Task: estimate the BLYP result for scheelite SrWO4 in I41/a.
Answer: formation energy -2.87 eV per atom
In the lab, it shows a formation enthalpy of -398.3 kcal/mol (298 K).

Task: estimate the BEEF-vdW, with its ensemble's spread result for TlCl (thallium chloride) in Pm-3m.
Answer: formation energy -1.15 eV per atom
In experiments on TlCl (Pm-3m), the formation enthalpy is -204.1 kJ/mol (298 K).

Task: estimate the DFT (r2SCAN) result for AlBr3 (aluminum bromide) in P21/c.
Answer: formation energy -1.26 eV per atom
As measured, it has a formation enthalpy of -125.8 kcal/mol (298 K).

Q: What does rVV10 give for LiBa4Ga5Se12 (lithium barium gallium selenide) in P-421c?
A: The formation energy is -1.22 eV per atom.